crystal  system  functional  remark  formation energy at charge +2 [eV]  formation energy at charge 0 [eV]
V_O in a-In-Ga-O (In:Ga = 1:5)  site-averaged, EF at the CBM, relative to ½O2  HSE06 hybrid DFT  a learned potential made the glass; not checked against measurements  4.25  3.86